DFT results

* silicon dangling bond back-bonded to three oxygen atoms near the interface of SiO2 with Si0.5Ge0.5(001) coherently strained to Si, 3.6 Å into the amorphous SiO2 from interface 2, total charge 0, reaction: Si• + H2O → Si-OH + H: r2SCAN meta-GGA (remark: one path at one site in one model; an end point may not be fully relaxed; the path dips below its start; not checked against measurements) energy change from the isolated neutral dangling bond and gaseous H2O to the initial state -0.33 eV
* threefold-coordinated Si atom with one dangling bond and three N neighbours, near the interface between Si3N4 and the polar faces of Al0.25Ga0.75N, 1.0 Å into the amorphous Si3N4 from interface 2, the N face, (000-1), of Al0.25Ga0.75N against Si3N4, total charge 0, reaction: Si• + H2O → Si-OH + H: r2SCAN+rVV10 (remark: one path at one site in one model; the released atom ends up bonded, not free; not checked against measurements) energy change from the isolated neutral dangling bond and gaseous H2O to the initial state -0.49 eV, E_TS relative to neutral DB + H2O(g) 0.62 eV, formation energy of the final state from the neutral dangling bond and gas-phase H2O -0.17 eV